Computed values

NiAu2Zn (P4/mmm) by PET-OMat-S (machine-learned potential) -> elastic stiffness constant C44 61.27 GPa, Poisson's ratio νH in the Hill approximation 0.370, vL (polycrystal) 3.692 km/s, vt (polycrystal) 1.675 km/s, ΘD (elastic) 227.6 K
AlMo2Nb (P4/mmm) by GGA-PBEsol -> density of states N(E) averaged over approximately EF ± 0.4 eV 0.927 states/eV per atom, arithmetic mean of the Voigt and Reuss shear moduli 73.00 GPa, E_VRH 196.1 GPa, elastic stiffness constant C11 318.2 GPa, elastic stiffness constant C12 130.4 GPa, elastic stiffness constant C13 181.5 GPa
CoMoRhW (Pmmm), 2 + 2 superlattice by r2SCAN+rVV10 -> atomic volume 13.6 Å³ per atom
CHf2N2Zr2 (I-4m2), 1 + 1 superlattice by PET-MAD-S 1.6 (machine-learned potential) -> elastic stiffness constant C44 127.4 GPa, Γ-point frequency of the computational cell's topmost phonon branch 552.6 cm⁻¹, Poisson's ratio νH in the Hill approximation 0.198, vL (polycrystal) 6.091 km/s, vt (polycrystal) 3.736 km/s, ΘD (elastic) 510.7 K
Ga3IrRh2 (P4/mmm) by PET-OMat-S (machine-learned potential) -> elastic stiffness constant C44 69.10 GPa, Poisson's ratio νH in the Hill approximation 0.362, vL (polycrystal) 4.701 km/s, vt (polycrystal) 2.185 km/s, ΘD (elastic) 303.1 K
Au4Ni (I4/mmm) by GGA-PBEsol (remark: doubtful: the average over energy may be far from the value at the Fermi level itself, and can even change the other way) -> density of states N(E) averaged over approximately EF ± 0.4 eV 0.725 states/eV per atom
HfTe4Ti (C2/m) by HSE06+D3(BJ) (remark: doubtful: it includes the strain energy of another functional's geometry) -> E_f -0.86 eV per atom
HfPtNi4 (F-43m) by PBEsol+DMFT -> maximum PM-phase persistent d-shell moment 0.134 Bohr magnetons, instantaneous d-shell moment (maximum over sites) 1.024 Bohr magnetons, quasiparticle mass renormalisation 1.521
Ag3Mg3Pt2 (R-3m), 1 + 1 superlattice by TM -> density of states N(E) averaged over approximately EF ± 0.4 eV 0.362 states/eV per atom
AlInN4Sc2 (Pm) by PET-OMAD-S+D3(BJ) (machine-learned potential) -> bulk modulus B0 142 GPa
CrGaRu2Zn (P4/mmm), 1 + 1 superlattice by PBEsol+DMFT -> maximum PM-phase persistent d-shell moment 1.516 Bohr magnetons, instantaneous d-shell moment (maximum over sites) 2.481 Bohr magnetons, quasiparticle mass renormalisation 2.255
Ag2AlGaO4 (P-6m2), 2 + 2 superlattice by GGA-PBEsol -> electron effective mass 0.45 m0
AsPSbY3 (P4/mmm), 1 + 1 superlattice by DFT-LDA (remark: doubtful: it includes the strain energy of another functional's geometry) -> E_f -1.45 eV per atom
Ge4MoW (Cmmm), 1 + 1 superlattice by r²SCAN -> computed band-gap energy 0.00 eV
AlGaNi2Pd2Pt2 (Pmmm), 2 + 2 superlattice by PET-OMat-S (machine-learned potential) -> E_f -0.52 eV per atom
RuInSn (P4/mbm), 1 + 1 superlattice by MACE-MPA-0 (machine-learned potential) -> arithmetic mean of the Voigt and Reuss shear moduli 48.14 GPa, E_VRH 123.4 GPa, Poisson's ratio νH in the Hill approximation 0.282, vL (polycrystal) 4.182 km/s, vt (polycrystal) 2.305 km/s, ΘD (elastic) 279.7 K